Computed values

Within r²SCAN, RbAsClF3 (space group P-1) is found to have a Cl 3p orbital occupancy per atom of 5.6, an occupied Cl 3p band center relative to the valence band maximum of -0.67 eV, a F 2p orbital occupancy per atom of 5.6 and an occupied F 2p band center relative to the valence band maximum of -4.25 eV. Within r²SCAN, Cu<sub>2</sub>AgTeO<sub>6</sub> (space group C2/c, No. 15) is found to have a calculated density of 5.60 g/cm³. Within r²SCAN, Sr3PdCu (space group P21/m) is found to have a single-crystal elastic constant C44 of 17.7 GPa, a single-crystal elastic constant C55 of 10.5 GPa, a single-crystal elastic constant C66 of 11.7 GPa, a single-crystal elastic constant C15 of 9.8 GPa, a single-crystal elastic constant C25 of -4.5 GPa and a single-crystal elastic constant C35 of -2.0 GPa. Sn<sub>3</sub>Ga<sub>2</sub>Sr<sub>2</sub> (space group Cmcm, No. 63) was studied in r²SCAN, where its reflectance trough wavelength equals 450 nm and its R<sub>min</sub> at the reflectivity dip equals 53 %. Within r2SCAN+rVV10, MnYFrSe<sub>3</sub> (space group Cmcm, No. 63) is found to have a heat of formation of -1.68 eV/atom. Within r²SCAN, InPd<sub>9</sub>Mn<sub>2</sub> (space group P4/mmm, No. 123) is found to have a bulk modulus B<sub>0</sub> of 161 GPa. Within r²SCAN, Zr5Fe4Au (space group P4/mmm) is found to have a Zr 4d orbital occupancy per atom of 3.2, a DOS-weighted average of E − E<sub>F</sub> over occupied Zr 4d states of -2.09 eV, a Fe 3d orbital occupancy per atom of 6.8, a DOS-weighted average of E − E<sub>F</sub> over occupied Fe 3d states of -1.85 eV, an Au 5d orbital occupancy per atom of 9.5 and a DOS-weighted average of E − E<sub>F</sub> over occupied Au 5d states of -5.35 eV. Within r²SCAN, Au<sub>2</sub>Ca<sub>3</sub>Sr (space group Pmc2<sub>1</sub>, No. 26) is found to have an Au 5d orbital occupancy per atom of 9.9 and a DOS-weighted average of E − E<sub>F</sub> over occupied Au 5d states of -4.76 eV. half-Heusler CoVGe was studied in r²SCAN, where its bulk modulus B<sub>0</sub> equals 194 GPa. CrZnKF<sub>6</sub> (space group P-31c, No. 163) was studied in r2SCAN+U, where its heat of formation equals -2.94 eV/atom. SnZnPdRh (space group F-43m, No. 216) was studied in r²SCAN, where its L* value equals 69, its a* equals -1, its CIELAB b* (+ yellow, − blue) equals 7 and its CIELAB chroma C* equals 7. CsRb3In2I6 (space group C2/m) was studied in r2SCAN+rVV10, where its In–I nearest-neighbor distance equals 3.46 Å, its Rb–I nearest-neighbor distance equals 3.54 Å and its Cs–I nearest-neighbor distance equals 3.71 Å. Rh<sub>2</sub>NiFe<sub>3</sub> (space group Cmmm, No. 65) was studied in r²SCAN, where its average Bader charge of Fe equals 0.57 e, its average Bader charge of Ni equals -0.31 e and its average Bader charge of Rh equals -0.70 e. manganese fluosilicate (space group R-3, No. 148) was studied in r2SCAN+U shifted to the HSE06 gap, where its energy at which direct absorption first reaches 1 per micrometre equals 7.38 eV, its theoretical absorption onset relative to the band gap equals 0.46 eV, its energy at which direct absorption first reaches 10 per micrometre equals 9.83 eV, its 589 nm absorption coefficient due to k-conserving transitions equals 0.00 per μm and its photovoltaic efficiency limit of a 0.5 μm film from direct optical transitions equals 0.0 %. The Mössbauer signal from 193Ir nuclei in IrSc<sub>2</sub>Ge<sub>2</sub> (space group P4/mbm, No. 127) was studied in r²SCAN, where its iridium isomer shift referenced to metallic iridium equals -0.35 mm/s. stoiberite (V<sub>2</sub>Cu<sub>5</sub>O<sub>10</sub>) was studied in r²SCAN, where its electron effective mass along a direction 5° from [100] equals 4.5 m₀, its electron effective mass along b equals 13 m₀ and its m<sub>e</sub>* at 5° from the ab-plane normal equals 20 m₀.